Computed values

| Formula | System | Theory | Remark | Result |
|---|---|---|---|---|
| Ca/O co-substituted zinc-blende AlN with cation-site Ca and anion-site O fractions of 8.33% and 8.33% respectively | σ = 0, single SQS configuration, Al44Ca4N44O4 | r²SCAN+rVV10 | - | average Bader charge of Al 2.49 e; average Bader charge of Ca 1.45 e; average Bader charge of N -2.47 e; average Bader charge of O -1.71 e |
| Y-doped wurtzite Al0.67Sc0.33N with Y on 16.7% of cation sites | (0001)-oriented film at -2% biaxial strain, single Al24Sc16Y8N48 special quasirandom structure | r²SCAN+rVV10 | - | average Bader charge of Al 2.49 e; average Bader charge of Sc 1.87 e; average Bader charge of Y 1.96 e; average Bader charge of N -2.19 e |
| Al-doped tetragonal (P42/nmc) HfO2 with Al on 6.25% of cation sites and compensating vacancies on 1.56% of O sites | lattice-matched to the polar phase's (001) plane under -2% biaxial strain, own minimum-energy orientation, cation disorder from a single Hf30Al2O63 SQS | r²SCAN+rVV10 | the tetragonal cell is distorted, and is tetragonal only on average | average Bader charge of Al 2.58 e; average Bader charge of Hf 2.73 e; average Bader charge of O -1.38 e |
| La-doped wurtzite Al0.67Sc0.33N with La on 16.7% of cation sites | (0001)-oriented film at +3% biaxial strain, single Al24Sc16La8N48 special quasirandom structure | r²SCAN+rVV10 | - | average Bader charge of Al 2.47 e; average Bader charge of Sc 1.89 e; average Bader charge of La 1.82 e; average Bader charge of N -2.17 e |
| wurtzite-type AlN with magnesium substituted on 4.17% and germanium on 4.17% of the cation sites | σ = 0, single SQS configuration, Al44Mg2Ge2N48 | r²SCAN+rVV10 | - | average Bader charge of Al 2.50 e; average Bader charge of Mg 1.69 e; average Bader charge of Ge 2.07 e; average Bader charge of N -2.45 e |
| Si-doped layered hexagonal Al0.75Sc0.25N with charge-compensating cation vacancies (Si on 6.25%, vacancies on 2.08% of cation sites), layers held flat | σ = 0, single SQS configuration, Al32Sc12Si3N48 | r²SCAN+rVV10 | - | average Bader charge of Al 2.52 e; average Bader charge of Sc 1.88 e; average Bader charge of Si 3.13 e; average Bader charge of N -2.34 e |
| Al-doped tetragonal (P42/nmc) ZrO2 with Al on 18.8% of cation sites and compensating vacancies on 4.69% of O sites | σ = 0, single SQS configuration, Zr26Al6O61 | r²SCAN+rVV10 | the tetragonal cell is distorted, and is tetragonal only on average | average Bader charge of Al 2.59 e; average Bader charge of Zr 2.68 e; average Bader charge of O -1.40 e |
| In-substituted AlN in the layered hexagonal phase, kept flat, with In at 8.33% cation-site occupancy | -2% biaxial strain relative to the wurtzite phase's (0001) plane, one Al44In4N48 SQS cell | r²SCAN+rVV10 | - | average Bader charge of Al 2.52 e; average Bader charge of In 1.64 e; average Bader charge of N -2.45 e |
| B-doped wurtzite Al0.67Sc0.33N with B on 16.7% of cation sites | σ = 0, single SQS configuration, Al24Sc16B8N48 | r²SCAN+rVV10 | - | average Bader charge of Al 2.49 e; average Bader charge of Sc 1.89 e; average Bader charge of B 2.23 e; average Bader charge of N -2.25 e |
| tetragonal (P42/nmc) HfO2 with Al on 12.5% of the cation sites and compensating vacancies on 3.12% of the O sites | clamped to the polar phase's (001) plane at -2% biaxial strain, in its own lowest orientation, one quasi-random Hf28Al4O62 cell | r²SCAN+rVV10 | the tetragonal cell is distorted, and is tetragonal only on average | average Bader charge of Al 2.58 e; average Bader charge of Hf 2.73 e; average Bader charge of O -1.40 e |
| Al-W co-doped m-ZrO2 (P21/c), 6.25 cat% Al and 3.12 cat% W | σ = 0, single SQS configuration, Zr29Al2WO64 | r²SCAN+rVV10 | - | average Bader charge of Al 2.60 e; average Bader charge of Zr 2.68 e; average Bader charge of W 3.13 e; average Bader charge of O -1.34 e |
| wurtzite Al0.75Sc0.25N with compensating vacancies on 4.17% of the cation sites and compensating vacancies on 4.17% of the N sites | stress-free, one quasi-random Al34Sc12N46 cell | r²SCAN+rVV10 | - | average Bader charge of Al 2.49 e; average Bader charge of Sc 1.88 e; average Bader charge of N -2.33 e |
| wurtzite Al0.75Sc0.25N with Zn on 4.17% of the cation sites and Hf on 4.17% of the cation sites | stress-free, one quasi-random Al32Sc12Hf2Zn2N48 cell | r²SCAN+rVV10 | - | average Bader charge of Al 2.49 e; average Bader charge of Hf 2.32 e; average Bader charge of Sc 1.89 e; average Bader charge of Zn 1.08 e; average Bader charge of N -2.28 e |
| Be-doped Al0.75Sc0.25N in the planar-constrained layered hexagonal phase (12.5% cation substitution, compensating vacancies at 4.17% of N sites) | σ = 0, single SQS configuration, Al30Sc12Be6N46 | r²SCAN+rVV10 | - | average Bader charge of Al 2.51 e; average Bader charge of Be 1.73 e; average Bader charge of Sc 1.87 e; average Bader charge of N -2.35 e |
| wurtzite AlN with Sc on 25% of the cation sites | (0001) film at +1% biaxial strain, one quasi-random Al36Sc12N48 cell | r²SCAN+rVV10 | - | average Bader charge of Al 2.49 e; average Bader charge of Sc 1.89 e; average Bader charge of N -2.34 e |
| wurtzite-type AlN with boron substituted on 4.17% and gadolinium on 4.17% of the cation sites | σ = 0, single SQS configuration, Al44B2Gd2N48 | r²SCAN+rVV10 | - | average Bader charge of Al 2.50 e; average Bader charge of B 2.18 e; average Bader charge of Gd 1.86 e; average Bader charge of N -2.46 e |
| B-doped wurtzite AlN with B on 16.7% of cation sites | (0001)-oriented film at 0% biaxial strain, single Al40B8N48 special quasirandom structure | r²SCAN+rVV10 | - | average Bader charge of Al 2.50 e; average Bader charge of B 2.19 e; average Bader charge of N -2.45 e |
| polar orthorhombic (Pca21) HfO2 with Al on 6.25% of the cation sites and F on 3.12% of the anion sites | σ = 0, single SQS configuration, Hf30Al2O62F2 | r²SCAN+rVV10 | - | average Bader charge of Al 2.60 e; average Bader charge of Hf 2.73 e; average Bader charge of O -1.38 e; average Bader charge of F -0.85 e |
| B3-type AlN with cation-site occupancies of 4.17% Mg and 4.17% Sn | σ = 0, single SQS configuration, Al44Mg2Sn2N48 | r²SCAN+rVV10 | - | average Bader charge of Al 2.49 e; average Bader charge of Sn 1.99 e; average Bader charge of Mg 1.69 e; average Bader charge of N -2.44 e |
| wurtzite-type AlN with magnesium substituted on 16.7% and vanadium on 8.33% of the cation sites | σ = 0, single SQS configuration, Al36Mg8V4N48 | r²SCAN+rVV10 | - | average Bader charge of Al 2.50 e; average Bader charge of Mg 1.70 e; average Bader charge of V 2.00 e; average Bader charge of N -2.32 e |
| antipolar orthorhombic (Pbca) Hf0.5Zr0.5O2 with Al on 6.25% of the cation sites, Sc on 6.25% of the cation sites and compensating vacancies on 3.12% of the O sites | stress-free, one quasi-random Hf14Zr14Al2Sc2O62 cell | r²SCAN+rVV10 | - | average Bader charge of Al 2.60 e; average Bader charge of Hf 2.72 e; average Bader charge of Zr 2.68 e; average Bader charge of Sc 2.12 e; average Bader charge of O -1.37 e |
| Al0.75Sc0.25N in the NaCl (B1) structure containing 16.7% yttrium on the metal sites | σ = 0, single SQS configuration, Al28Sc12Y8N48 | r²SCAN+rVV10 | - | average Bader charge of Al 2.51 e; average Bader charge of Sc 1.89 e; average Bader charge of Y 1.96 e; average Bader charge of N -2.26 e |
| monoclinic ZrO2 of space group P21/c doped with Al (12.5% of cation sites) and Si (6.25% of cation sites), compensated by vacancies on 3.12% of O sites | σ = 0, single SQS configuration, Zr26Al4Si2O62 | r²SCAN+rVV10 | - | average Bader charge of Al 2.59 e; average Bader charge of Zr 2.68 e; average Bader charge of Si 3.30 e; average Bader charge of O -1.40 e |
| sphalerite-structure AlN:Lu (41.7 at.% of cations) | σ = 0, single SQS configuration, Al28Lu20N48 | r²SCAN+rVV10 | - | average Bader charge of Al 2.48 e; average Bader charge of Lu 1.90 e; average Bader charge of N -2.23 e |